Calculated properties

monoclinic zinc beryllium telluride ZnBe2Te3 in Cc / r2SCAN+rVV10 / magnetization M 0.00 μB/atom